Task: estimate the r2SCAN result for monoclinic ScGaAl2S6 (C2/c, monoclinic).
Answer: elastic constant (C11) 121 GPa, elastic constant (C12) 38.1 GPa, elastic constant (C13) 55.6 GPa, elastic constant (C22) 114 GPa, elastic constant (C23) 63.5 GPa and elastic constant (C33) 138 GPa

Task: estimate the r2SCAN result for SrNi6P2 (Cmmm).
Answer: elastic constant (C44) 38.8 GPa, elastic constant (C55) 68.6 GPa and elastic constant (C66) 109 GPa

Q: What does r2SCAN give for Ca2YCu2 (P4/mbm)?
A: The elastic constant (C11) is 71.3 GPa, the elastic constant (C12) is 31.9 GPa, the elastic constant (C13) is 34.1 GPa, the elastic constant (C33) is 57.5 GPa, the elastic constant (C44) is 26.5 GPa and the elastic constant (C66) is 20.3 GPa.

Task: estimate the r2SCAN result for tetragonal Ba2Ag4SbAs3 (P-4m2, tetragonal).
Answer: elastic constant (C11) 89.5 GPa, elastic constant (C12) 43.7 GPa, elastic constant (C13) 52.2 GPa, elastic constant (C33) 88.4 GPa, elastic constant (C44) 25.4 GPa and elastic constant (C66) 22.1 GPa

Task: estimate the r2SCAN result for rhombohedral SiBPN4 (R3, rhombohedral).
Answer: elastic constant (C15) 2.3 GPa

Task: estimate the r2SCAN result for orthorhombic HfFe2Al10 (Cmcm, orthorhombic).
Answer: elastic constant (C11) 247 GPa, elastic constant (C12) 67.4 GPa, elastic constant (C13) 70.4 GPa, elastic constant (C22) 255 GPa, elastic constant (C23) 72.1 GPa and elastic constant (C33) 236 GPa

Task: estimate the r²SCAN+rVV10 result for orthorhombic Cs2Se3 (Cmc21, orthorhombic).
Answer: elastic constant (C44) 6.5 GPa, elastic constant (C55) 9.9 GPa and elastic constant (C66) 10.5 GPa

Q: What does r2SCAN give for alpha-Eu2GeS4?
A: The elastic constant (C44) is 21.1 GPa, the elastic constant (C55) is 27.3 GPa, the elastic constant (C66) is 18.5 GPa, the elastic constant (C15) is -11.1 GPa, the elastic constant (C25) is 0.3 GPa and the elastic constant (C35) is 3.0 GPa.

Q: What does r2SCAN give for monoclinic K3NaTh2O6 (C2/c, monoclinic)?
A: The elastic constant (C44) is 24.2 GPa, the elastic constant (C55) is 23.4 GPa, the elastic constant (C66) is 35.0 GPa, the elastic constant (C15) is -2.7 GPa, the elastic constant (C25) is 4.6 GPa and the elastic constant (C35) is 1.3 GPa.

Task: estimate the r2SCAN result for orthorhombic KSi2N3 (Cmc21, orthorhombic).
Answer: elastic constant (C11) 511 GPa, elastic constant (C12) 86.0 GPa, elastic constant (C13) 56.5 GPa, elastic constant (C22) 385 GPa, elastic constant (C23) 105 GPa and elastic constant (C33) 412 GPa

Q: What does r²SCAN+rVV10 give for monoclinic Sr2SnGeN (P21/m, monoclinic)?
A: The elastic constant (C11) is 118 GPa, the elastic constant (C12) is 20.3 GPa, the elastic constant (C13) is 26.2 GPa, the elastic constant (C22) is 114 GPa, the elastic constant (C23) is 25.5 GPa and the elastic constant (C33) is 76.0 GPa.

Q: What does r2SCAN give for orthorhombic CaLaNi2 (Amm2, orthorhombic)?
A: The elastic constant (C44) is 23.7 GPa, the elastic constant (C55) is 27.0 GPa and the elastic constant (C66) is 19.1 GPa.